DFT results

We ran r2SCAN meta-GGA on a vacancy of In next to a vacancy of P in zinc-blende InP in F-43m (charge 0) (remark: such values missed their lab check, which had only other elements; one k-point can split like atoms by about 0.3 eV) and found that its P 2p binding-energy shift from the defect-free crystal in the initial-state approximation (average of 3 atoms 2.9 Å from the defect center) is -0.61 eV, its In 3d binding-energy shift from the defect-free crystal in the initial-state approximation (average of 3 atoms 3.7 Å from the defect center) is 0.76 eV, its In 3d binding-energy shift from the defect-free crystal in the initial-state approximation (average of 6 atoms 4.3 Å from the defect center) is -0.23 eV, its In 3d binding-energy shift from the defect-free crystal in the initial-state approximation (average of 3 atoms 5.1 Å from the defect center) is -0.30 eV and its P 2p binding-energy shift from the defect-free crystal in the initial-state approximation (average of 2 atoms 5.3 Å from the defect center) is 0.36 eV.
When the P_i defect in zinc-blende gallium monophosphide (defect charge of +1) is calculated with r2SCAN meta-GGA (remark: such values missed their lab check, which had only other elements), the P 2p XPS binding energy shift from the pristine host (initial-state approximation, one atom 3.3 Å away from the defect center) is 0.24 eV, the P 2p binding-energy shift from the defect-free crystal in the initial-state approximation (average of 2 atoms 3.6 Å from the defect center) is 0.29 eV, the Ga 2p binding-energy shift from the defect-free crystal in the initial-state approximation (average of 2 atoms 3.8 Å from the defect center) is 0.21 eV, the P 2p XPS binding energy shift from the pristine host (initial-state approximation, one atom 4.0 Å away from the defect center) is 0.50 eV, the Ga 2p binding-energy shift from the defect-free crystal in the initial-state approximation (average of 2 atoms 4.0 Å from the defect center) is 0.59 eV and the Ga 2p XPS binding energy shift from the pristine host (initial-state approximation, one atom 4.8 Å away from the defect center) is 0.46 eV.